Calculations on Mg$_2$ZrPd (No. 123) with WC yield a density of states within about 0.2 eV of the Fermi energy of 0.895 states/eV per atom.
With vdW-DF-cx, we obtain for Y$_2$TeSe$_3$ (No. 115) a density of states within about 0.2 eV of the Fermi energy of 0.165 states/eV per atom.
With LDA, we obtain for SrNiCu$_2$ (No. 166) a density of states within about 0.2 eV of the Fermi energy of 0.498 states/eV per atom and a mean magnitude of the group velocity on the Fermi surface of 4.922 10⁵ m/s.
With optB88-vdW, we obtain for CsIn5Bi2 (P3m1) (remark: doubtful) a density of states within about 0.2 eV of the Fermi energy of 0.541 states/eV per atom.